In the lab, bulk TiO2 (phase not stated) shows a band gap of 3.03 eV (0 K, direct). WC predicts that a (001) slab of titanium(IV) oxide [Pnma, orthorhombic] (9.0 Å slab) has a theoretical band gap of 2.45 eV.
DFT (PBEsol) gives K2LiRhF6 [Fm-3m] a density of 3.891 g/cm³, a mean distance to the nearest neighbour of 2.155 Å, a lattice constant a of 8.018 Å and a mean distance from K to its 12 nearest neighbours of 2.835 Å.
DFT (r2SCAN) gives Cd incorporated on the Zn sublattice in ZnCu2SiSTe3 [Cm, monoclinic] (on 1 of 4 sublattice sites) a substitution energy of 0.07 eV.
DFT (r2SCAN) predicts that a neutral vacancy on the Zn sublattice in ZnBeTe2 [P-4m2, tetragonal] (calculated in a cell of 32 atoms) has a mean outward shift of the defect site's first shell of neighbours of -0.120 Å and a largest shift of a host atom of 0.151 Å.
MS1 gives a neutral Mg self-interstitial in Cr4MnMgSe8 [F-43m, cubic] (calculated in a cell of 28 atoms) a net spin moment of the cell of 36 μB and a largest spin moment on one atom of 4.330 μB.
optPBE-vdW predicts that Cd incorporated on the Zn sublattice in Zn4PdPt2 [I4/mmm, tetragonal] (on 1 of 16 sublattice sites) (remark: doubtful: it includes the strain energy of another functional's geometry) has a substitution energy of 0.47 eV.
SevenNet-l3i5+D3(BJ) (machine-learned potential) gives a (110) slab of SnHgCa2 [Fm-3m, cubic] (13.3 Å slab) a surface energy of 0.65 J/m2.
DFT-LDA predicts that a neutral N interstitial in ZnCu14Au [Amm2, orthorhombic] (supercell size: 48 atoms, reference: pure elements) (remark: doubtful: it includes the strain energy of another functional's geometry) has a formation energy of 0.34 eV.
DFT (r2SCAN) predicts that a (11-20) slab of HgCs4P2 [R-3m, rhombohedral] (9.2 Å slab) has a surface energy of 0.26 J/m2.
hybrid DFT (HSE06) gives AlY3N [Pm-3m, cubic] a density of states within about 0.4 eV of the Fermi level of 0.344 states/eV per atom.
hybrid DFT (HSE06) predicts that Te incorporated on the S sublattice in CdCu2SiSSe3 [Cm, monoclinic] (on 1 of 4 sublattice sites) (remark: doubtful: it includes the strain energy of another functional's geometry) has a substitution energy of 0.86 eV.
TM predicts that GaIn3La4O12 [P-1, triclinic] has a theoretical band gap of 3.13 eV.
DFT-LDA gives Cd7ZnSeTe7 [Pmm2, orthorhombic] (remark: doubtful: it includes the strain energy of another functional's geometry) an energy of mixing from Zn8SeTe7 and Cd8SeTe7 in the Pmm2 structure of 7.974 meV/atom.
r2SCAN+D3(BJ)-ATM predicts that Sb incorporated on the Te sublattice in 1T-silicon ditelluride [P-3m1, trigonal] (on 1 of 36 sublattice sites) (remark: doubtful) has a density of states within about 0.4 eV of the Fermi level of 0.361 states/eV per atom.
DFT (PBEsol) predicts that neutral antisite B on the Ga sublattice (site 1 of 2) in Al2Ga2BAs5 [R3m, rhombohedral] (supercell size: 40 atoms, reference: pure elements) has a formation energy of 1.33 eV.
DFT (r2SCAN) predicts that Ti substituting for In (6-fold site) in MgCdIn4O8 [C2/m] (1 in 8) has a lattice constant a of 10.92 Å, a lattice constant b of 6.403 Å, a lattice constant c of 6.328 Å, a mean distance from the doped site to its 6 nearest neighbours of 2.008 Å and a change in volume per atom of -1.065 %.
DFT (PBEsol) gives the (10-10) surface of Ca2Pd4InSn [P-3m1] (7.9 Å film) a theoretical band gap of 0.00 eV.
DFT (PBEsol) gives Al2PdZr2 [P4/mbm, tetragonal] (remark: doubtful: the cell is unstable against strain in DFT) an elastic constant C11 of 14.19 GPa, an elastic constant C12 of 288.9 GPa, an elastic constant C13 of 90.01 GPa, an elastic constant C33 of 186.1 GPa and an elastic constant C44 of 97.49 GPa.
DFT (r2SCAN) predicts that a (11-20) slab of BiSrBaAt [R3m, rhombohedral] (10.0 Å slab) has a surface energy of 0.49 J/m2.
hybrid DFT (HSE06) predicts that neutral antisite Sn on the Si sublattice (site 2 of 3) in Sn2Si3 [I-4m2, tetragonal] (calculated in a cell of 30 atoms) has a theoretical widest gap near the Fermi level of 0.570 eV and a theoretical gap between filled and empty levels of 0.570 eV.
DFT (r2SCAN) gives a neutral Pt vacancy (4-fold site) in SrPt2GaGe [P4/nmm] (30-atom cell) a density of states within about 0.4 eV of the Fermi level of 0.500 states/eV per atom.
DFT (r2SCAN) gives a (10-10) slab of Rh3ZrY2 [P-3m1, trigonal] (12.2 Å slab) a density of states within about 0.2 eV of the Fermi level of 0.566 states/eV per atom.
DFT (r2SCAN) predicts that a (110) slab of MoW4Ta3 [P4/mmm, tetragonal] (11.3 Å slab) has a mean distance to the nearest neighbour of 2.724 Å, a distance between the film's outermost nuclei of 9.053 Å and a shortest distance between two atoms of 2.655 Å.
DFT (PBEsol) predicts that a (100) slab of In2ZnAg4 [C2/m, monoclinic] (11.9 Å slab) has a surface energy of 0.84 J/m2.